- AlB3N3P (space group Amm2): HSEsol theoretical band gap 0.00 eV
- C₂₆H₁₂Se₈ (space group P-1), constrained to the C₂₆H₁₂S₈ lattice: r²SCAN+D3(BJ) theoretical smallest direct gap 1.375 eV
- Cu2GaAlS2Se2 (space group C2): LDA+U theoretical band gap 1.18 eV
- Pb3Sn3S4Se2 (space group P3m1): CAM-B3LYP (remark: doubtful: it relaxed to a cell whose proportions differ from the given one's by over 8%) volume 29.2 Å³ per atom
- Na5CuAs2 (space group R-3m): HSE theoretical band gap 0.97 eV
- Nb7W6O30 (space group P3): r²SCAN formation energy -2.42 eV per atom
- Ba2NbIrO6 (space group Fm-3m): BLYP (remark: doubtful) mean electron effective mass 0.40 electron masses
- Ta2Ru (space group C2/m), -2.4% uniaxial strain along [100]: r²SCAN lattice constant a 9.994 Å, lattice constant b 3.211 Å, lattice constant c 6.533 Å, density 15.63 g/cm³, mean distance to the nearest neighbour 2.691 Å, shortest distance from Ru to its first shell of neighbours 2.691 Å